Calculations on an In atom (bonded to 6 O at 2.11 to 2.27 Å) in amorphous 5:1:3 indium-gallium-zinc oxide (defect-free, quenched sample 6) with r2SCAN with semicore states (remark: such values missed their lab check, which had only other elements; a learned potential made the glass) yield a ¹¹⁵In NQCC (C_Q) of -178 MHz.